{"formula": "Sr2CaP2", "sg": "Cmc21", "xc": "r2SCAN + spin-orbit coupling", "undoped Seebeck coefficient (900 K) [μV/K]": -458}